DFT results

NbLaPO (space group P4/nmm) by r²SCAN → DOS near E_F (about ±0.4 eV) 0.377 states/eV per atom
Mo6Ti2CN3 (space group C2), V_Mo^{×} (next to 3 N), cell size N_atoms = 36 by DFT-LDA → DOS near E_F (about ±0.4 eV) 0.536 states/eV per atom
Ti5Ge3 (space group Fmmm), neutral H interstitial, 32-atom cell by HSE03 → DOS near E_F (about ±0.4 eV) 0.788 states/eV per atom
AgCu6 (space group I4/mmm) by r²SCAN → DOS near E_F (about ±0.4 eV) 0.281 states/eV per atom
yttrium iridium copper phosphide (Y2Ir4CuP3) (space group P-4m2) by HSE → DOS near E_F (about ±0.4 eV) 0.222 states/eV per atom
Fe3Co2Ni7 (space group Pm), Zn substituting for Ni (site 3 of 4), 1 in 14 by GGA-PBEsol → DOS near E_F (about ±0.4 eV) 0.825 states/eV per atom, spin polarization P close to the Fermi level -47.28 %, total spin moment per cell 29.92 μ_B, maximum site-projected spin moment 2.783 μ_B
intermetallic HfCrCo (space group Amm2), Fe_Co (next to 2 Co, 4 Cr and 6 Hf), 1-in-12 replacement by DFT-LDA → DOS near E_F (about ±0.4 eV) 1.140 states/eV per atom
intermetallic Nb5W2Mo5 (space group C2/m) by r²SCAN → DOS near E_F (about ±0.4 eV) 0.585 states/eV per atom
intermetallic Y4InGa3Al8 (space group I4/mmm) by HSEsol → DOS near E_F (about ±0.4 eV) 0.283 states/eV per atom, enthalpy of mixing ΔH_mix from the P4/mmm end members YGaAl2 and YInAl2 3.030 meV/atom
IrAl2O6 (space group P42/mnm), Zn substituting for Al, 1 in 8 by r²SCAN → DOS near E_F (about ±0.4 eV) 0.426 states/eV per atom
LaYSbBi (space group R3m), Zr substituting for La, 25% Zr by HSE → DOS near E_F (about ±0.4 eV) 0.222 states/eV per atom
Pt5Pd2Zn (space group Pbam), Mn substituting for Pt (site 3 of 3), 10% Mn by DFT-LDA → DOS near E_F (about ±0.4 eV) 0.996 states/eV per atom, spin polarization P close to the Fermi level 6.18 %, total spin moment per cell 4.383 μ_B, maximum site-projected spin moment 3.567 μ_B
intermetallic Sc3PdCu8 (space group P3m1) by r²SCAN+SOC → DOS near E_F (about ±0.4 eV) 0.575 states/eV per atom
TiNi7 (space group Fm-3m) by r²SCAN → DOS near E_F (about ±0.4 eV) 0.952 states/eV per atom, spin polarization P close to the Fermi level -64.33 %, maximum site-projected spin moment 0.975 μ_B
lanthanum copper oxide (LaCuO3) (space group R-3c), Ta_Cu, 1-in-8 replacement by HSE (remark: doubtful: the cells may differ in a second way, such as a distortion that only some of them made, so their differences needn't come from the stated change) → DOS near E_F (about ±0.4 eV) 0.067 states/eV per atom
δ-SnAu, Pd_Sn, x_Pd = 25% by r²SCAN → DOS near E_F (about ±0.4 eV) 0.443 states/eV per atom
intermetallic TaRu6Al5 (space group Cmmm), V_Ru^{×} (next to 6 Al, 6 Ru and 2 Ta), cell size N_atoms = 36 by GGA-PBEsol → DOS near E_F (about ±0.4 eV) 0.625 states/eV per atom
MoW2Ge3Si3 (space group Cm) by GGA-PBEsol → DOS near E_F (about ±0.4 eV) 0.192 states/eV per atom
HfSbS4, F_S (next to 2 Hf and 1 Sb) in a sheet, 1-in-24 replacement by r²SCAN → DOS near E_F (about ±0.4 eV) 0.225 states/eV per atom
Zr2Se3 (space group R-3) by r²SCAN → DOS near E_F (about ±0.4 eV) 0.449 states/eV per atom
lanthanum rhodium germanide (La5Rh2Ge) (space group Fmmm), Ge_Rh^{×}, cell size N_atoms = 32 by r²SCAN → DOS near E_F (about ±0.4 eV) 0.813 states/eV per atom
La5Pb3S (space group P63/mcm) by DFT-LDA → DOS near E_F (about ±0.4 eV) 0.693 states/eV per atom
WVS3Se (space group P3m1), neutral Se interstitial, 36-atom cell by HSE06+D3(BJ) → DOS near E_F (about ±0.4 eV) 0.114 states/eV per atom, spin polarization P close to the Fermi level 8.96 %, total spin moment per cell 6.103 μ_B, maximum site-projected spin moment 1.126 μ_B
intermetallic Au5Ag5Sn2 (space group C2/m), Pd_Au (next to 7 Ag, 3 Au and 2 Sn), 1-in-15 replacement by DFT-LDA → DOS near E_F (about ±0.4 eV) 0.302 states/eV per atom